Computed values

Ru<sub>3</sub>Rh (P6<sub>3</sub>/mmc), Cu on the Ru site, 1 in 18
functional: HSE06
substitution energy: 0.7 eV

HgZnSn<sub>2</sub>Sb<sub>4</sub> (I-4), Al on the Sn site (site 2 of 2), 1 in 8
functional: r2SCAN
substitution energy: -0.2 eV

ilmenite NiTiO<sub>3</sub> (R-3), Si on the Ni site, 1 in 8
functional: r²SCAN+rVV10
remark: not the ground state
substitution energy: -1.3 eV

ZrAgZn<sub>2</sub> (Fm-3m), Al on the Zn site, 1 in 16
functional: PBEsol
substitution energy: 0.1 eV

LiLa<sub>2</sub>FeO<sub>6</sub> (R-3), Ru on the Fe site, 1 in 4
functional: PBEsol
remark: not the ground state
substitution energy: 1.1 eV

GaAl<sub>3</sub>B<sub>2</sub>P<sub>6</sub> (C2), Si on the P site (next to 2 Al and 2 B), 1 in 18
functional: optB86b-vdW
remark: doubtful: it includes the strain energy of another functional's geometry
substitution energy: 1.6 eV

LaPt<sub>4</sub>Zn (F-43m), Ag on the Pt site, 1 in 16
functional: rVV10
remark: doubtful: it includes the strain energy of another functional's geometry
substitution energy: 0.9 eV

Pt<sub>2</sub>Al<sub>3</sub> (P-3m1), Ga on the Al site (6-fold site), 1 in 27
functional: HSE06
remark: doubtful: it includes the strain energy of another functional's geometry
substitution energy: 0.7 eV

HgIn2PbCl4 (C2/m), Sn substituting for In, 1 in 6
functional: OFR2
remark: doubtful: it includes the strain energy of another functional's geometry
substitution energy: 1.1 eV

cation-ordered rock salt Li<sub>3</sub>NbO<sub>4</sub>, Hf on the Nb site, 1 in 4
functional: revTPSS
remark: doubtful: it includes the strain energy of another functional's geometry
substitution energy: 0.1 eV

Y<sub>4</sub>OsBr<sub>4</sub> (C2/c), Re on the Os site, 1 in 4
functional: vdW-DF2
remark: doubtful: it includes the strain energy of another functional's geometry
substitution energy: 0.7 eV

HfZrNb<sub>2</sub>Sn<sub>2</sub> (I4mm), Ga on the Sn site (next to 4 Hf, 4 Nb and 1 Zr), 1 in 10
functional: r²SCAN+rVV10+SOC
remark: doubtful: it includes the strain energy of another functional's geometry
substitution energy: -0.1 eV

Hf3ZrS2Se6 (P3m1), P substituting for S (site 1 of 2), 1 in 8
functional: HSE06+D3(BJ)
remark: doubtful: it includes the strain energy of another functional's geometry
substitution energy: 3.0 eV

Sb<sub>3</sub>AsS<sub>6</sub>, Se on the S site (site 4 of 6) in a sheet, 1 in 18
functional: PET-OMat-S+D3(BJ) (machine-learned potential)
substitution energy: 0.3 eV

YNiP<sub>2</sub> (I-4m2), Te on the P site, 1 in 18
functional: PET-OMat-S (machine-learned potential)
substitution energy: 1.2 eV

Co<sub>3</sub>Zn<sub>2</sub>Ge<sub>2</sub> (R-3m), Rh on the Co site (11-fold site), 1 in 12
functional: r2SCAN
substitution energy: -0.8 eV

Ca<sub>4</sub>AsBiO (I4mm), F on the O site, 1 in 5
functional: r²SCAN+D3(BJ)
substitution energy: 1.1 eV

AgTl<sub>2</sub>I<sub>3</sub> (R-3), Cl on the I site (1-fold site), 1 in 18
functional: LDA
remark: doubtful: it includes the strain energy of another functional's geometry
substitution energy: -0.2 eV

BeAg2GeSe4 (I-4), Br substituting for Se, 1 in 16
functional: PBEsol
substitution energy: 0.3 eV

MgCd3Se2Te2 (P3m1), S substituting for Se (site 1 of 4), 1 in 12
functional: PBEsol
substitution energy: 0.0 eV

HfZrSn (P31m), Nb substituting for Hf, 1 in 9
functional: r2SCAN
substitution energy: 0.4 eV

Li2BaCaP2 (P-3m1), Rb substituting for Ba, 1 in 4
functional: LDA
remark: doubtful: it includes the strain energy of another functional's geometry
substitution energy: 2.1 eV

Mg<sub>3</sub>HfTi<sub>2</sub>N<sub>6</sub> (C2/m), Si on the N site (site 2 of 2), 1 in 18
functional: HSE06
remark: doubtful: it includes the strain energy of another functional's geometry
substitution energy: 7.7 eV

Ag<sub>3</sub>SnSe<sub>3</sub> (R-3), Ga on the Sn site, 1 in 4
functional: r2SCAN
substitution energy: 0.0 eV

hexagonal LiCdBO<sub>3</sub>, In on the Cd site, 1 in 6
functional: PET-OMat-S (machine-learned potential)
substitution energy: 0.3 eV

Y<sub>2</sub>In<sub>3</sub> (Fdd2), Cd on the In site (11-fold site), 1 in 18
functional: HSE06
substitution energy: 0.3 eV

Ru<sub>2</sub>Al<sub>3</sub> (I4/mmm), Ti on the Al site (next to 6 Al and 8 Ru), 1 in 15
functional: r2SCAN
remark: doubtful: it includes the strain energy of another functional's geometry
substitution energy: -0.5 eV

LiBa<sub>2</sub>PtO<sub>6</sub> (Fm-3m), Pd on the Pt site, 1 in 4
functional: vdW-DF3-opt1
substitution energy: 1.8 eV

TlBiSSe (R3m), Pt on the Tl site, 1 in 7
functional: AM05
remark: doubtful: it includes the strain energy of another functional's geometry
substitution energy: 2.3 eV

L12 TiAl<sub>3</sub>, Mo on the Ti site, 1 in 8
functional: WC
remark: doubtful: it includes the strain energy of another functional's geometry
substitution energy: 1.2 eV

TiPt<sub>4</sub>S<sub>3</sub>Se<sub>7</sub> (P3m1), I on the S site (site 1 of 3), 1 in 9
functional: r2SCAN
remark: doubtful: it includes the strain energy of another functional's geometry
substitution energy: 0.7 eV

Fe<sub>2</sub>Co<sub>3</sub>Pt<sub>2</sub>Ni (C2), Li on the Ni site, 1 in 4
functional: MACE-MPA-0 (machine-learned potential)
substitution energy: 0.0 eV